Simulation summary

Task: estimate the HSE06 result for Ag4CuAuV2Te8 [I-4m2] (remark: doubtful: it includes the strain energy of another functional's geometry).
Answer: energy of mixing from Ag2CuVTe4 and Ag2AuVTe4 in the P-42m structure 1.029 meV/atom